Calculated properties

When a sheet of Zr2TiS3Se3 (Cm) (2 layers) is calculated with LDA, the CBM depth below vacuum is 5.67 eV.

We ran HSE12s on Ag1 Ba1 Se3 Y1 (110) (Cmcm, No. 63) (12.1 Å slab) and found that its CBM depth below vacuum is 2.87 eV.

When the (001) surface of VNbO4 (I41/a) (10.1 Å film) is calculated with HISS, the CBM depth below vacuum is 3.73 eV.

When Mn1 O6 Sr2 Te1 (100) (I4/m, No. 87) (11.2 Å slab) is calculated with HSE06 (remark: not the ground state), the CBM depth below vacuum is 4.40 eV.

When Ga2 Mn1 O8 W1 (010) (Cmmm, No. 65) (10.0 Å slab) is calculated with PBEsol, the CBM depth below vacuum is 6.31 eV.

We ran HISS on Be2 Mg1 N2 (10-11) (P-3m1, No. 164) (6.8 Å slab) and found that its CBM depth below vacuum is 0.94 eV.

We ran PBEsol on the (100) surface of RbO4I (I41/a) (9.0 Å film) and found that its CBM depth below vacuum is 5.29 eV.

When TlSe-type InGaTe2 (100) (I4/mcm, No. 140) (8.3 Å slab) is calculated with PBEsol, the CBM depth below vacuum is 4.68 eV.

We ran TASK on Au1 Ga1 Se2 (100) (Pna2_1, No. 33) (10.1 Å slab) and found that its CBM depth below vacuum is 4.26 eV.

When Cs1 P2 Rb1 Zn2 (11-20) (P-3m1, No. 164) (4.1 Å slab) is calculated with LDA, the CBM depth below vacuum is 1.69 eV.

When In5 N4 P1 (11-20) (R3m, No. 160) (3.6 Å slab) is calculated with LDA, the CBM depth below vacuum is 4.24 eV.

When the (100) surface of InAl4PSb4 (I-4) (9.6 Å film) is calculated with PBEsol, the CBM depth below vacuum is 4.29 eV.

When Mg1 O6 V2 (001) (C2/c, No. 15) (5.4 Å slab) is calculated with r²SCAN, the CBM depth below vacuum is 4.65 eV.

We ran r²SCAN on Co1 H6 Li1 Na2 (110) (Fm-3m, No. 225) (4.9 Å slab) and found that its CBM depth below vacuum is 1.80 eV.

When Bi1 La1 O3 (010) (P2_1/c, No. 14) (9.5 Å slab) is calculated with PBEsol, the CBM depth below vacuum is 2.15 eV.

We ran r2SCAN+D3(BJ) on a 2D form of In6 S2 Se3 Te1 (Cm, No. 8) (layer count 1) (remark: doubtful) and found that its CBM depth below vacuum is 4.11 eV.